{"compound": "reconstructed a-HfO₂ surface with F", "system": "recoil ejection of O from the surface, kick along the outward normal to the O atom, which has 3 O-Hf bonds to the surface and lies 3.15 Å below the highest atom, 1.19 nm² cell at 0 K", "method": "r²SCAN molecular dynamics", "remark": "not checked against measurements; a learned potential made the glass; from the kinematics of one elastic head-on hit from behind, so not a sputtering threshold", "minimum He ion energy to give the threshold recoil [eV]": 16.5, "minimum Ne ion energy to give the threshold recoil [eV]": 10.7, "minimum Ar ion energy to give the threshold recoil [eV]": 12.9, "minimum Kr ion energy to give the threshold recoil [eV]": 19.6, "minimum Xe ion energy to give the threshold recoil [eV]": 27.2, "minimum electron energy to give the threshold recoil [keV]": 71.8}